First-principles data

| Compound | Symmetry | Method | Average QTAIM atomic volume of Tl [Å^3] | Average QTAIM atomic volume of Bi [Å^3] | Average QTAIM atomic volume of Sb [Å^3] | Average QTAIM atomic volume of Te [Å^3] |
|---|---|---|---|---|---|---|
| Tl3BiSb2Te6 | C2/m | r2SCAN+rVV10 | 31.3 | 27.0 | 25.8 | 38.8 |